Calculated properties

the PdAu (11-20) surface (P-6m2) (8.4 Å thin film) was studied in GGA-PBE, where its density of states within about 0.2 eV of the Fermi level equals 0.918 states/eV per atom.
Within GGA-PBEsol, the Zr2TaC3 (10-10) surface (P-3m1) (8.4 Å thin film) is found to have a theoretical band gap of 0.00 eV.
Within GGA-PBE, BeTiNi2 (P4/mmm) is found to have a density of states within about 0.4 eV of the Fermi level of 0.690 states/eV per atom.
Within MACE-MPA-0 (machine-learned potential), HgZnSe2 (R3m) is found to have a volume of 27.2 Å³/atom.
Within PET-MAD-S 1.6+D3(BJ) (machine-learned potential), an atomically thin sheet of BiInSb4Te9 (Cm) (number of layers: 1) is found to have a cleavage energy of 0.35 J/m2.
The (010) surface of GeSiN2O (Cc) (5.6 Å film) was studied in PBE0@PBE, where its theoretical band gap equals 4.19 eV.
the Ti3Cr2N5 (100) surface (C2/m) (4.2 Å thin film) was studied in GGA-PBEsol, where its mean distance to the nearest neighbour equals 1.859 Å, its distance between the film's outermost nuclei equals 3.260 Å and its shortest distance between two atoms equals 1.760 Å.
Within LDA, the WSiGe (0001) surface (P3212) (4.5 Å thin film) (remark: doubtful: it includes the strain energy of another functional's geometry) is found to have a surface energy of 2.09 J/m2.
Within HSE06@PBE, the (10-10) surface of wurtzite GaN (P63mc) (8.4 Å film) is found to have a theoretical band gap of 2.62 eV. In the lab, bulk GaN (wurtzite, P63mc) shows a band gap of 3.4 eV (at Γ).
Within r²SCAN, the (010) surface of TiPtSi (Pnma) (5.7 Å film) is found to have a work function of 4.63 eV.
O substituting for N (next to 3 Al and 1 Sc) in ScGaAl2N4 (Pm) (under +3% of biaxial strain in the (010) plane ({11-20} on the underlying hexagonal axes), 1 in 16) was studied in GGA-PBEsol, where its substitution energy equals -0.83 eV.
Within GGA-PBE, a (10-10) slab of Sc2In (~9 Å thick) is found to have a theoretical band gap of 0.00 eV.
Cd2BiSbGa2S8 (C2) was studied in PBE+D4, where its hole mass (harmonic mean over directions) equals 0.758 m_e.
Within PET-OMat-S+D3(BJ) (machine-learned potential), a neutral Cs vacancy (next to 2 Br, 4 Cl, 4 Cs, 2 I and 2 Rb) in Cs3Rb3Cl3IBr2 (Cmm2) (36-atom cell, from the pure elements) is found to have a defect formation energy of 3.05 eV.
I substituting for S (4-fold site) in Co9S8 (I4/mmm) (1 in 16) was studied in PET-OMat-S (machine-learned potential), where its substitution energy equals 2.12 eV.
the TiNbCN (010) surface (C2/m) (7.7 Å thin film) was studied in GGA-PBEsol, where its density of states within about 0.2 eV of the Fermi level equals 0.471 states/eV per atom.